Relaxed structures from a DFT study of Zn at the Σ9 (114)[1-10] symmetric tilt grain boundary in fcc Rh

They can include metastable forms and reference structures, such as a clean host or a free molecule. Learned potentials proposed many of the starting structures, and made any amorphous part.

A slab (Rh215Zn, net moment 1.2 μB), relaxed in r2SCAN with the first 32 atoms held:
216
Lattice="10.7498 0 0 5.3749 11.4019 0 0 0 37.09" pbc="T T F"
Rh 3.36 7.096 17.914
Rh 6.048 7.096 17.914
Rh 8.735 7.096 17.914
Rh 11.423 7.096 17.914
Rh 2.017 0.627 18.522
Rh 4.704 0.627 18.522
Rh 7.391 0.627 18.522
Rh 10.079 0.627 18.522
Rh 4.704 5.004 19.015
Rh 7.391 5.004 19.015
Rh 10.079 5.004 19.015
Rh 12.767 5.004 19.015
Rh 4.704 8.548 19.587
Rh 7.391 8.548 19.587
Rh 10.079 8.548 19.587
Rh 12.767 8.548 19.587
Rh 3.36 2.859 19.709
Rh 6.048 2.859 19.709
Rh 8.735 2.859 19.709
Rh 11.423 2.859 19.709
Rh 6.048 10.693 20.263
Rh 8.735 10.693 20.263
Rh 11.423 10.693 20.263
Rh 14.11 10.693 20.263
Rh 3.36 6.315 20.772
Rh 6.048 6.315 20.772
Rh 8.735 6.315 20.772
Rh 11.423 6.315 20.772
Rh 2.017 1.376 21.355
Rh 4.704 1.376 21.355
Rh 7.391 1.376 21.355
Rh 10.079 1.376 21.355
Rh 3.361 5.946 6.501
Rh 6.059 5.949 6.504
Rh 8.736 5.938 6.512
Rh 11.413 5.949 6.504
Rh 3.36 3.23 7.385
Rh 6.045 3.218 7.39
Rh 8.735 3.223 7.386
Rh 11.426 3.217 7.39
Rh 4.706 7.878 7.694
Rh 7.404 7.876 7.727
Rh 10.066 7.877 7.727
Rh 12.764 7.878 7.694
Rh 2.012 0.893 7.952
Rh 4.709 0.894 7.951
Rh 7.395 0.88 7.961
Rh 10.076 0.88 7.961
Rh 4.705 5.322 8.576
Rh 7.395 5.323 8.586
Rh 10.077 5.322 8.585
Rh 12.766 5.322 8.576
Rh 6.051 9.913 8.889
Rh 8.736 9.934 8.873
Rh 11.421 9.913 8.889
Rh 14.111 9.914 8.893
Rh 2.017 2.863 9.579
Rh 4.704 2.864 9.579
Rh 7.39 2.856 9.576
Rh 10.082 2.856 9.576
Rh 6.03 7.325 9.896
Zn 8.736 7.311 9.895
Rh 11.441 7.326 9.896
Rh 14.111 7.318 9.9
Rh 2.018 0.313 10.411
Rh 4.703 0.313 10.411
Rh 7.391 0.305 10.418
Rh 10.08 0.305 10.418
Rh 3.361 4.782 10.813
Rh 6.055 4.786 10.811
Rh 8.735 4.771 10.813
Rh 11.416 4.786 10.811
Rh 4.708 9.212 11.225
Rh 7.395 9.213 11.211
Rh 10.077 9.212 11.211
Rh 12.764 9.212 11.225
Rh 3.361 2.218 11.752
Rh 6.05 2.224 11.753
Rh 8.736 2.215 11.755
Rh 11.421 2.224 11.753
Rh 4.703 6.693 12.122
Rh 7.387 6.69 12.124
Rh 10.084 6.69 12.124
Rh 12.768 6.693 12.122
Rh 6.047 11.084 12.638
Rh 8.736 11.079 12.626
Rh 11.424 11.084 12.638
Rh 14.11 11.086 12.634
Rh 2.016 4.149 13.04
Rh 4.705 4.149 13.04
Rh 7.394 4.15 13.039
Rh 10.077 4.149 13.039
Rh 6.049 8.594 13.502
Rh 8.735 8.587 13.487
Rh 11.423 8.594 13.501
Rh 14.111 8.595 13.502
Rh 2.019 1.56 13.976
Rh 4.702 1.56 13.976
Rh 7.386 1.552 13.976
Rh 10.086 1.552 13.976
Rh 8.735 6.079 14.349
Rh 3.36 6.081 14.355
Rh 6.043 6.08 14.352
Rh 11.427 6.08 14.352
Rh 7.393 10.459 14.941
Rh 10.079 10.459 14.941
Rh 12.768 10.46 14.949
Rh 15.454 10.46 14.949
Rh 3.361 3.476 15.217
Rh 6.048 3.473 15.218
Rh 8.735 3.473 15.213
Rh 11.422 3.473 15.218
Rh 4.704 7.992 15.785
Rh 7.393 7.988 15.78
Rh 10.077 7.988 15.78
Rh 12.767 7.992 15.784
Rh 0.674 0.943 16.236
Rh 3.361 0.942 16.234
Rh 6.047 0.943 16.236
Rh 8.736 0.946 16.234
Rh 4.707 5.373 16.472
Rh 7.392 5.367 16.48
Rh 10.078 5.367 16.48
Rh 12.763 5.373 16.472
Rh 2.018 2.936 17.415
Rh 4.704 2.936 17.415
Rh 7.392 2.934 17.415
Rh 10.08 2.934 17.415
Rh 6.048 9.836 17.382
Rh 8.735 9.837 17.38
Rh 11.422 9.837 17.382
Rh 14.11 9.839 17.384
Rh 2.016 4.139 21.918
Rh 4.703 4.139 21.918
Rh 7.391 4.139 21.918
Rh 10.078 4.139 21.918
Rh 6.048 8.629 21.875
Rh 8.735 8.628 21.876
Rh 11.423 8.629 21.875
Rh 14.11 8.629 21.876
Rh 6.047 11.061 22.809
Rh 8.735 11.061 22.809
Rh 11.422 11.061 22.809
Rh 14.109 11.062 22.809
Rh 4.704 6.648 23.067
Rh 7.391 6.648 23.067
Rh 10.078 6.648 23.067
Rh 12.766 6.648 23.067
Rh 3.36 2.279 23.474
Rh 6.047 2.279 23.474
Rh 8.735 2.279 23.474
Rh 11.422 2.279 23.474
Rh 4.704 9.17 24.077
Rh 7.391 9.169 24.077
Rh 10.079 9.169 24.077
Rh 12.766 9.17 24.077
Rh 3.361 4.753 24.35
Rh 6.048 4.753 24.35
Rh 8.735 4.753 24.35
Rh 11.423 4.753 24.35
Rh 2.016 0.363 24.935
Rh 4.704 0.363 24.935
Rh 7.391 0.363 24.935
Rh 10.079 0.363 24.935
Rh 6.048 7.27 25.341
Rh 8.735 7.27 25.341
Rh 11.422 7.27 25.341
Rh 14.11 7.27 25.341
Rh 2.016 2.875 25.753
Rh 4.704 2.875 25.753
Rh 7.391 2.875 25.753
Rh 10.079 2.875 25.753
Rh 6.047 9.843 26.273
Rh 8.735 9.843 26.273
Rh 11.422 9.843 26.273
Rh 14.11 9.843 26.273
Rh 4.704 5.375 26.63
Rh 7.391 5.375 26.63
Rh 10.078 5.375 26.63
Rh 12.766 5.375 26.63
Rh 0.673 0.959 27.148
Rh 3.36 0.959 27.148
Rh 6.048 0.959 27.148
Rh 8.735 0.959 27.148
Rh 4.703 7.888 27.569
Rh 7.39 7.888 27.569
Rh 10.078 7.888 27.569
Rh 12.765 7.888 27.569
Rh 3.36 3.464 27.984
Rh 6.047 3.464 27.984
Rh 8.735 3.464 27.984
Rh 11.422 3.464 27.984
Rh 7.392 10.46 28.474
Rh 10.079 10.46 28.474
Rh 12.767 10.46 28.474
Rh 15.454 10.46 28.474
Rh 3.36 6.038 28.925
Rh 6.048 6.038 28.925
Rh 8.735 6.038 28.925
Rh 11.423 6.038 28.925
Rh 2.017 1.624 29.427
Rh 4.705 1.624 29.427
Rh 7.392 1.624 29.427
Rh 10.079 1.624 29.427
Rh 6.048 8.568 29.725
Rh 8.736 8.569 29.725
Rh 11.423 8.568 29.725
Rh 14.11 8.568 29.725
Rh 2.017 4.142 30.102
Rh 4.704 4.142 30.102
Rh 7.391 4.142 30.102
Rh 10.079 4.142 30.102
Rh 6.048 11.108 30.59
Rh 8.735 11.108 30.59
Rh 11.423 11.108 30.59
Rh 14.11 11.108 30.59
